First-principles data

When loss of Br⁺ from gas-phase SnH2Br⁺ leaving neutral SnH2 is calculated with ωB97M-V//ωB97X-D3(BJ) (remark: not checked against measurements), the dissociation energy D_0 is 6.25 eV. We ran ωB97M-V//ωB97X-D3(BJ) on the gas-phase dissociation ZnI2⁺ → ZnI + I⁺ (remark: not checked against measurements) and found that its dissociation energy D_0 is 3.81 eV. When the unimolecular decomposition ScF2⁻ → F⁻ + ScF in vacuum is calculated with ωB97M-V//ωB97X-D3(BJ) (remark: not checked against measurements; spin-contaminated), the dissociation energy D_0 is 4.16 eV. When the gas-phase dissociation WF6(NMe3)⁺ (in loosely held pieces) → WF6⁺ + NMe3 is calculated with ωB97M-V//ωB97X-D3(BJ) (remark: not checked against measurements), the dissociation energy D_0 is 6.30 eV. When the gas-phase dissociation BCl(NH3)⁺ → B(NH3) + Cl⁺ is calculated with ωB97M-V//ωB97X-D3(BJ) (remark: not checked against measurements), the dissociation energy D_0 is 11.36 eV. When the gas-phase dissociation Ir(PF3)⁺ → Ir⁺ + PF3 is calculated with ωB97M-V//ωB97X-D3(BJ) (remark: not checked against measurements; a ground state's spin is unsure), the dissociation energy D_0 is 3.08 eV. When the gas-phase dissociation GeCl4⁻ → GeCl3 + Cl⁻ is calculated with ωB97M-V//ωB97X-D3(BJ) (remark: not checked against measurements), the dissociation energy D_0 is 2.11 eV. When the gas-phase dissociation GaFBr⁻ → GaF + Br⁻ is calculated with ωB97M-V//ωB97X-D3(BJ) (remark: not checked against measurements), the dissociation energy D_0 is 1.05 eV. We ran ωB97M-V//ωB97X-D3(BJ) on the gas-phase dissociation AlMe2(NSi2H6)⁺ → AlMe(NSi2H6)⁺ (rearranged) + CH3 (remark: not checked against measurements) and found that its dissociation energy D_0 is 0.85 eV. When the unimolecular decomposition GeOI2⁻ → O⁻ + GeI2 in vacuum is calculated with ωB97M-V//ωB97X-D3(BJ) (remark: not checked against measurements), the dissociation energy D_0 is 4.71 eV. When the gas-phase dissociation Ta(O)Me⁻ → TaMe + O⁻ is calculated with ωB97M-V//ωB97X-D3(BJ) (remark: not checked against measurements), the dissociation energy D_0 is 7.59 eV. We ran ωB97M-V//ωB97X-D3(BJ) on the gas-phase dissociation SnMe3(CH2Ph)⁺ → SnMe2(CH2Ph) + CH3⁺ (remark: not checked against measurements) and found that its dissociation energy D_0 is 5.23 eV. When the gas-phase dissociation GeCl3(NEt2)⁻ → GeCl2(NEt2) + Cl⁻ is calculated with ωB97M-V//ωB97X-D3(BJ) (remark: not checked against measurements), the dissociation energy D_0 is 1.60 eV. We ran ωB97M-V//ωB97X-D3(BJ) on gas-phase cleavage of RuCl2(CO)2⁺ into RuCl2(CO) and CO with charge retention on CO (remark: not checked against measurements; a ground state's spin is unsure) and found that its dissociation energy D_0 is 6.22 eV. When the gas-phase dissociation GeMeI2⁺ → GeI2⁺ + CH3 is calculated with ωB97M-V//ωB97X-D3(BJ) (remark: not checked against measurements), the dissociation energy D_0 is 3.17 eV. We ran ωB97M-V//ωB97X-D3(BJ) on the gas-phase dissociation Ni(MeCp)2⁻ → Ni(MeCp)⁻ + MeCp (remark: not checked against measurements; a ground state's spin is unsure) and found that its dissociation energy D_0 is 3.38 eV. When the gas-phase dissociation TiCl3(NMe2)⁻ → TiCl2(NMe2) + Cl⁻ is calculated with ωB97M-V//ωB97X-D3(BJ) (remark: not checked against measurements), the dissociation energy D_0 is 2.68 eV. We ran ωB97M-V//ωB97X-D3(BJ) on the gas-phase dissociation ZnH(SMe)⁻ → Zn(SMe) + H⁻ (remark: not checked against measurements) and found that its dissociation energy D_0 is 2.69 eV. We ran ωB97M-V//ωB97X-D3(BJ) on the gas-phase dissociation SnCl3(NEtMe)⁻ → SnCl2(NEtMe)⁻ + Cl (remark: not checked against measurements) and found that its dissociation energy D_0 is 2.16 eV. We ran ωB97M-V//ωB97X-D3(BJ) on loss of I⁺ from gas-phase IrI(CO)3⁺ leaving neutral Ir(CO)3 (remark: not checked against measurements; includes a large, rough spin-orbit shift) and found that its dissociation energy D_0 is 4.71 eV. We ran ωB97M-V//ωB97X-D3(BJ) on the Cr(CO)3⁻ + CO dissociation channel of gas-phase Cr(CO)4⁻ (remark: not checked against measurements; the double hybrid and the other functionals disagree; a ground state's spin is unsure) and found that its dissociation energy D_0 is 1.66 eV. We ran ωB97M-V//ωB97X-D3(BJ) on the gas-phase dissociation W(O)Me⁻ → WMe + O⁻ (remark: not checked against measurements) and found that its dissociation energy D_0 is 7.20 eV. When the gas-phase dissociation PH2(NHMe)⁺ → PH(NHMe)⁺ + H is calculated with ωB97M-V//ωB97X-D3(BJ) (remark: not checked against measurements), the dissociation energy D_0 is 1.89 eV. When the dissociation of gas-phase CHF2CHF⁺ into C2HF3⁺ and H (parent molecule: 1,2,2-trifluoroethyl radical) is calculated with ωB97M-V//ωB97X-D3(BJ) (remark: not checked against measurements), the dissociation energy D_0 is 2.47 eV.